## unmodified aluminum (111), ordered monolayer of the alcohol C4H10O (R-OH → RO* + ½ H2, R = butyl)
rev-vdW-DF2 results
remark: not checked against measurements; a thicker slab binds a little more weakly; a small difference, which magnifies errors
reaction energy per added molecule (on going from 3.63 to 4.15 per nm², negative if favourable): -1.1 eV
reaction energy per added molecule (on going from 4.15 to 4.84 per nm², negative if favourable): -1.5 eV

## tetragonal molybdenum disilicide (MoSi2) in I4/mmm, Sc dissolved, chemical potentials bounded by the elemental phases or spontaneous vacancy formation, competing compounds not considered
optB86b-vdW on r2SCAN geometries results
remark: the same calculation in r2SCAN missed its lab check; may not be converged with the cell's size; this route is in doubt
equilibrium activation energy of diffusion by Mo vacancies, from its most stable site (Mo-rich): 10.51 eV
equilibrium activation energy of diffusion by Mo vacancies, from its most stable site (Si-rich): 7.95 eV

## gas-phase dissociative ionization e⁻ + ZrCl3(hfac) → ZrCl2(hfac) + Cl⁺ + 2 e⁻, hfac: hexafluoroacetylacetonato
PBE0-D3(BJ)//ωB97X-D3(BJ) results
remark: not checked against measurements
thermochemical threshold energy at 0 K: 16.52 eV

## reaction Rh(acac)3* → Rh(acac)2* + acac* on Rh(111) predosed with 3.2 C2H5 per nm², 1.57 nm² cell, acac: acetylacetonate
r2SCAN+rVV10//rev-vdW-DF2 results
remark: the same calculation in rev-vdW-DF2 missed its lab check on clean surfaces' barriers; the energy of spin polarization is rev-vdW-DF2's; DFT didn't follow the whole path; the slab's lower magnetic state isn't used
activation barrier from the adsorbed reactant: 1.65 eV

## reaction SiH3Cl* → SiH3* + Cl* on Si-terminated IrSi(011) (axes b < a < c) precovered with 8.9 Cl per nm², supercell area of 1.57 nm²
optB88-vdW//rev-vdW-DF2 results
remark: the same calculation in rev-vdW-DF2 missed its lab check on clean surfaces' barriers; the layer rearranges into a higher form than its reference, and a lower one may exist
activation barrier from the adsorbed reactant: 1.65 eV
reverse activation barrier from the separately adsorbed products: 1.90 eV
energy of the transition state relative to the gas-phase reactant: 1.31 eV

## hydroxylated bixbyite In2O3(111), with 3.4 bridging OH per nm², C atom (in C2F3O2; bonded to 3 F and C) of the adsorbed product of the step OH* + CF3COOH → O2CCF3* + H2O, coverage 0.56 per nm²
r2SCAN on r2SCAN+rVV10 geometries results
remark: the product may have lower forms
Bader charge of C (ground state): 1.83 e
Bader charge of C (with the core hole, counting its charge): 0.93 e
adsorbate's gain of Bader electrons with the core hole (which overstates the charge transfer): 0.16

## Y-doped m-Hf0.25Zr0.75O2 (P21/c), 6.25 cat% Y, with 1.56% compensating O vacancies, stress-free, Zr23Hf7Y2O63 SQS supercell, one configuration
r2SCAN+rVV10 results
remark: not checked against measurements
mean optical permittivity: 4.71

## zinc-blende Si0.5Ge0.5 in F-43m, Ta-on-Si substitution (Ta_Si), an ordered alloy, charge -1, spin 1, about Td symmetry, nucleus: Si with 4 Ge at 2.40 Å, 6.8 Å from the atom with the most spin, mean of 12 alike
r2SCAN on HSE06 geometries results
remark: the isotropic part lacks core polarization
isotropic ²⁹Si hyperfine coupling a: -1.06 MHz
axial ²⁹Si hyperfine coupling b (A∥ = a + 2b): -0.05 MHz

## B1 magnesium oxide, Al interstitial defect (Al_i), net charge +1 per defect, number density 1 x 10^20/cm^3, scattering by free charge carriers excluded
PBEsol (partly with r2SCAN force constants) + T-matrix and Boltzmann transport results
remark: the same calculation in r2SCAN missed its lab check on dopants that give free carriers; the defect's scattering is probably a little low
reduction of the lattice thermal conductivity at 300 K: 45 %
added thermal resistivity at 300 K: 15 m K/kW

## hydroxylated rutile SnO2(110), with 4.7 terminal OH and 4.7 bridging OH per nm², surface Sn atom (bonded to 5 O, and to N of the adsorbate; 1.9 Å below the adsorbate-free surface's top heavy atom) beside the adsorbed product of the step OH* + N2H4 → NHNH2* + H2O, coverage 0.78 per nm²
r2SCAN on r2SCAN+rVV10 geometries results
remark: the product may have lower forms
Bader charge of Sn (ground state): 2.48 e
Bader charge of Sn (with the core hole, counting its charge): 2.78 e

## adsorbate-free Ge(100) with tilted dimers in a p(2×2) arrangement, band of the N-C stretch of CH3 bonded to N (mixed with the rock of CH3 bonded to N; N-C stretch of CH2 bonded to C and N; the 2nd highest in wavenumber of 3 such; one mode per cell) at the reacting site after the step Hf(NEtMe)4 → Hf(NEtMe)3* + NEtMe*, 1.3 nm² surface cell
r2SCAN+rVV10 results
remark: the product may have lower forms
harmonic wavenumber: 1131 cm-1

## hexagonal titanium (Ti) in P63/mmc, P interstitial migration, slowest direction, parallel to [001]
RPBE + harmonic transition-state theory on rescaled r2SCAN geometries and vibrations results
remark: not checked against measurements; most of the impurity would be trapped at vacancies, so a measured diffusivity would be lower; reaching this path from the most stable site may cost more
log10 of the diffusivity in m²/s (100 °C): -20.3
log10 of the diffusivity in m²/s (400 °C): -13.6
log10 of the diffusivity in m²/s (800 °C): -10.5
activation energy of diffusion (Arrhenius slope at 400 °C): 1.11 eV
log10 of the diffusion prefactor D0 in m²/s (400 °C): -5.3

## amorphous phase of GeS2, reaction Ge-S + HCl → Ge-Cl + H-S of one molecule with one Ge-S bond, representative scissile bond of 2.22 Å, attacked Ge center 4-fold coordinated by S, departing S 2-fold by Ge with a bond angle of 106°
r2SCAN+rVV10 results
remark: this method missed its lab check on reaction energies; a learned potential made the glass
reaction energy (from the free gas and the empty glass, negative if favourable): 0.14 eV

## dititanium nitride (Ti$_2$N) in P4$_2$/mnm, K substitutional on Ti
PBEsol on r2SCAN geometries results
remark: not checked against measurements
solution energy (against bulk K and bulk Ti): 6.84 eV

## In-Ga-O in the amorphous phase (In:Ga at. ratio 1:1), defect-free
r²SCAN results
remark: such values missed their lab check; a learned potential made the glass
mean size of the quadrupole coupling C_Q of ⁷¹Ga (highest of 8 quenched samples): 17.6 MHz
scatter (1σ) of the mean size of the quadrupole coupling C_Q of ⁷¹Ga (over 8 quenched samples): 0.8 MHz

## 4H-silicon carbide in P63mc, Mg–C defect pair (Mg_Si–C_i), Si site with quasi-cubic stacking, spin magnetic moments of 0 μB in the +2 charge state and 1 μB in the +1 charge state, with the +1 state in a metastable atomic configuration
HSE06 results
remark: the same atoms are lower as another defect; such barriers missed their lab check, and real ones can be far lower
Marcus capture barrier (electron capture at charge +2): 1.21 eV
classical capture barrier from the configuration-coordinate curves (hole capture at charge +1): 0.12 eV
Marcus capture barrier (hole capture at charge +1): 0.10 eV

## gas-phase dissociative ionization e⁻ + S(OH)(OtBu) → S(OH)⁺ + OtBu + 2 e⁻
B2GP-PLYP-D3(BJ)//ωB97X-D3(BJ) results
remark: not checked against measurements
thermochemical threshold energy at 0 K: 12.14 eV

## zinc-blende gallium arsenide in F-43m, Be–O defect pair (Be_Ga–O_As), 0 charge state, C_3v configuration
r²SCAN results
mean distance from O to 3 Ga neighbours (for the defect's O, 64-site cell, one k-point): 2.016 Å
mean distance from Be to 3 As neighbours (for the defect's Be, 64-site cell, one k-point): 2.211 Å
net spin moment: 0 μB

## hydroxylated monoclinic HfO2(-111), with 2.3 terminal OH, 2.3 bridging OH and 2.3 H2O per nm², surface Hf atom (bonded to 7 O, and to F of the adsorbate; 2.4 Å below the adsorbate-free surface's top heavy atom) beside reacted XeF2 (split into Xe (with no bond to the surface) and 2 × F (on Hf)), coverage 0.76 per nm²
r2SCAN+rVV10 results
remark: other products may be lower
shortest bond length Hf-O: 1.99 Å
longest bond length Hf-O: 2.60 Å
bond length Hf-F (to the adsorbate): 2.31 Å

## cubic molybdenum (Mo) in Im-3m, randomly distributed W_Mo substitutional defects, c = 25.0/100 per lattice site
LDA on PBEsol geometries results
density of states at the Fermi level: 0.54 states/(eV atom)

## the reaction 1/2 [Cu(Me-amd)]2(g) + Zn(C2H5)2(g) → Cu(s) + Zn(Me-amd)(C2H5)(g) + 1/2 C2H4(g) + 1/2 C2H6(g), Me-amd: N,N'-dimethylacetamidinate
RPBE//rev-vdW-DF2 results
remark: this method missed its lab check, putting depositions too far uphill
electronic reaction energy: -0.72 eV
reaction free energy with each gas at 1 bar (200 °C): -1.20 eV
reaction free energy with each gas at 1 bar (300 °C): -1.30 eV
reaction free energy with each gas at 1 bar (400 °C): -1.39 eV

## reactant adduct in the vapor-phase protolysis step BBr3 + PH3 → BBr2PH2 + HBr, 2S+1 = 1
PBE0-D3(BJ)//ωB97X-D3(BJ) results
remark: not checked against measurements
enthalpy at 298 K relative to the separated reactants: -58.9 kJ/mol

## (CH3)2NNH2* → N(CH3)2* + NH2* on C2H5-precovered Ru(0001) (4.9 C2H5/nm²), supercell area of 1.02 nm²
rev-vdW-DF2 results
remark: this method missed its lab check on clean surfaces' barriers; the layer has a lower arrangement that the search missed; the barrier may be too high, as the path starts above the reactants' lowest state; the search may have missed a lower arrangement of the layer; any barrier to entering the layer is left out
energy of the transition state relative to the gas-phase reactant: -0.18 eV

## hexagonal tungsten carbide (WC) in P-6m2, Ga dissolved, chemical potentials bounded by the elemental phases or spontaneous vacancy formation, competing compounds not considered
optB86b-vdW on r2SCAN geometries results
remark: not checked against measurements
equilibrium activation energy of diffusion as an interstitial, from its most stable site (W-rich): 5.28 eV
equilibrium activation energy of diffusion as an interstitial, from its most stable site (C-rich): 5.77 eV